DFT results

Task: estimate the SevenNet-l3i5 (machine-learned potential) result for Cs₂Mg₂Zn₆As₅P in Fmm2, No. 42.
Answer: atomic volume 24.7 Å3/atom